Calculated properties

adsorbate-free Si(001)-(2x1), band of the rock of CH3 bonded to Si (mixed with the wag of SiH2 bonded to C and Ge; 2 modes per cell) at the reacting site after the step SiH3CH3(g) → SiH2CH3* + H* (at the two atoms of one dimer (bare Si and bare Ge)), cell covering 2.4 square nanometres by DFT (PBEsol) (remark: the product may have lower forms) => intensity-weighted centroid of the harmonic frequencies 818 cm⁻¹
a-SiO<sub>2</sub> with 4.1 surface OH sites per nm², band of the Si-O stretch of O bonded to Hf and Si (mixed with the bend of OH bonded to Hf and Si; motion of the slab's own bonds; the lower in wavenumber of 2 such; one mode per cell) at the reacting site before the step O-H* + (O)2HfCl2* → (O)3HfCl* + HCl (earlier: HfCl4 binds at O-H and loses Cl as HCl, then the grafted group loses Cl as HCl to another O-H), cell covering 1.5 square nanometres by r2SCAN+rVV10 (remark: such values missed their lab check in r2SCAN+rVV10; one small patch, and a learned potential made the glass) => harmonic frequency 1016 cm⁻¹
4H-carborundum, native Si interstitial (Si<sub>i</sub>), 4H polytype, charge 0, Cs symmetry, local vibrational mode: the highest of 4 found about its light atoms, mainly a stretch of C-Si by RPBE at r2SCAN's lattice (remark: further local modes may be missing) => harmonic vibrational frequency 1019 cm⁻¹
ZnS(110) (B3 structure) with a partially dissociated H<sub>2</sub>S layer (1:1 with surface Zn, one-third present as SH + H), band of the S-H stretch of SH bonded to Zn (mixed with the S-H stretch of SH2 bonded to Zn; the higher in wavenumber of 2 such; one mode per cell), cell covering 1.2 square nanometres by r2SCAN+rVV10 => harmonic frequency 2644 cm⁻¹, Morse-estimated fundamental ν<sub>01</sub> 2538 cm⁻¹, ω<sub>harm</sub> (D in place of H) 1898 cm⁻¹
(0001)-oriented β-Si<sub>3</sub>N<sub>4</sub> with 6.0 NH<sub>2</sub> and 6.0 NH surface species per nm², band of the scissor of NH2 bonded to Hf and Si (mixed with the scissor of NH2 bonded to Hf; 4 modes per cell) at the reacting site after the step N-HfCl3* + NH3 → N-HfCl2(NH2)* + HCl (earlier: HfCl4 binds at N-H and loses Cl as HCl), cell covering 1.5 square nanometres by rev-vdW-DF2 (remark: such values missed their lab check in r2SCAN+rVV10; the product may have lower forms) => intensity-weighted centroid of the harmonic frequencies 1510 cm⁻¹
gallium mononitride, N–Al complex (N<sub>i</sub>–Al<sub>Ga</sub>), charge -1, C1 symmetry, local vibrational mode: the 4th highest of 8, mostly of atoms other than the defect's N and Al by DFT (r2SCAN) (remark: may lie within the host's longitudinal optical band) => harmonic vibrational frequency 758 cm⁻¹
monoclinic HfO2 in P21/c, vacancy of O next to interstitial H, charge -1, at a 4-fold site of O, C1 symmetry, local vibrational mode: the 3rd highest of 3 by RPBE at r2SCAN's lattice (remark: may lie within the host's longitudinal optical band) => harmonic vibrational frequency 810 cm⁻¹
monoclinic ZrO2 in P21/c, Nb on Zr's site next to interstitial H, charge -1, C1 symmetry, local vibrational mode: the 2nd highest of 3 by RPBE at r2SCAN's lattice => harmonic vibrational frequency 1194 cm⁻¹
Ge(100)-(2×1):H with one H bonded to each Ge of every dimer, band of the rock of CH3 bonded to N (the 3rd highest in wavenumber of 3 such; 6 modes per cell) at the reacting site after the step Ge-H* + Hf(NMe2)4 → Ge-Hf(NMe2)3* + HNMe2, cell covering 1.3 square nanometres by DFT (PBEsol) (remark: the product may have lower forms) => intensity-weighted centroid of the harmonic frequencies 1038 cm⁻¹
InGaZnO4 in P2/m, interstitial N, Ga and Zn ordered in rows, charge +2, C1 symmetry, local vibrational mode: the highest of 3 found about its light atoms by DFT (r2SCAN) (remark: its lab check passed, but had no case like this; further local modes may be missing) => harmonic vibrational frequency 1172 cm⁻¹, harmonic vibrational frequency with the defect's ¹⁴N replaced by ¹⁵N 1146 cm⁻¹, harmonic LVM frequency with one ¹⁶O located 1.34 Å from the defect N replaced by ¹⁸O 1156 cm⁻¹
OH-terminated α-Al<sub>2</sub>O<sub>3</sub>(0001) with 15.3 bridging OH nm⁻², band of the bend of OH bonded to two Al (the 3rd highest in wavenumber of 3 such; one mode per cell) at the reacting site after the step O-H* + Hf(OMe)4 → O-Hf(OMe)3* + MeOH, cell covering 1.4 square nanometres by rev-vdW-DF2 (remark: such values missed their lab check in r2SCAN+rVV10; the product may have lower forms) => harmonic frequency 1006 cm⁻¹
gaseous GaI3⁺, doublet, cation of: gallium triiodide by ωB97X-D3(BJ) => harmonic wavenumber of normal mode 1 of 6 in order of increasing frequency 52 cm⁻¹, harmonic wavenumber of normal mode 2 of 6 in order of increasing frequency 78 cm⁻¹, harmonic wavenumber of normal mode 3 of 6 in order of increasing frequency 94 cm⁻¹, harmonic wavenumber of normal mode 4 of 6 in order of increasing frequency 179 cm⁻¹, harmonic wavenumber of normal mode 5 of 6 in order of increasing frequency 205 cm⁻¹, harmonic wavenumber of normal mode 6 of 6 in order of increasing frequency 373 cm⁻¹
hydroxylated tetragonal SrTiO3(001), SrO-ended, with 3.3 OH that bridge two Sr and 3.3 lattice OH per nm², band of the O-H stretch of OH bonded to two Sr (4 modes per cell), 1.2 nm² cell by rev-vdW-DF2 (remark: such values missed their lab check in r2SCAN+rVV10; the real surface's full reconstruction is left out) => intensity-weighted centroid of the harmonic frequencies 3721 cm⁻¹